Formula & Case & Theory & Remark & Result \\
\hline
interstitial O at the metastable form of the coincidence interface of tetragonal MoSi2(110) with O-terminated α-quartz SiO2(0001) & one solute atom per 1.59 nm², matched at 9:7 surface cells, rotated by 19°, SiO2 strained by 4.4% and 4% & r2SCAN & not checked against measurements; an idealized interface, with no sites tried inside the SiO2; the partner has distorted; the clean interface may be only metastable; the host has moments that may be an artifact; on the faces it's nearly two separate defects; the conductor would break within itself first; the fracture surfaces are metastable; the bare oxygen-rich face may have a lower form & surface segregation energy of an interstitial solute from bulk MoSi2 onto the MoSi2 fracture surface (< 0 when bound) -4.89 eV \\
initially bare amorphous HfO2, then modified (added HBr: 5.0 per nm²) & recoil ejection of H2O from the surface, kick along the outward normal to the group H2O as a whole, which has 1 O-Hf bond to the surface and whose O lies 3.60 Å below the highest atom, 1.19 nm² cell at 0 K & r²SCAN molecular dynamics & not checked against measurements; may be off, as the trajectory didn't conserve energy well; it probably has to squeeze past another atom; a learned potential made the glass; the threshold for a recoil of one of its atoms alone could be quite different & energy threshold for recoil-induced ejection (E_thr) 4.00 eV; ratio of the recoil energy threshold to the removal energy with atoms held fixed 2.56 \\
amorphous In-Ga oxide (In:Ga = 1:5) & O atom (bonded to 1 In and 2 Ga; 2.09 Å from the defect) at interstitial H (charge -1; as a hydroxyl; nearest metals Ga at 2.5 Å, Ga at 2.6 Å, Ga at 2.8 Å, Ga at 3.0 Å and Ga at 3.2 Å) & r2SCAN & not checked against measurements; a learned potential made the glass; metals trap two of the electrons, and in HSE06 such forms are almost never as stable as charge +1; includes a lasting rearrangement of the glass; without the cell's charged background, about 0.2 eV higher per unit of positive charge; with the core hole its sign may differ & initial-state O 1s core-level binding energy shift relative to the O average in the defect-free film 0.15 eV; initial-state O 1s core-level shift (CLS) from the same atom's binding energy in the pristine structure 0.07 eV \\
Pt segregated at the Σ5 (210)[001] symmetric tilt grain boundary in fcc Rh & one solute atom per 0.81 nm² & PBEsol & only its sign in r2SCAN was checked against measurements & Rice-Wang change in cleavage work per impurity atom (negative when embrittling), impurity at its minimum-energy site on either cleaved surface -0.12 eV \\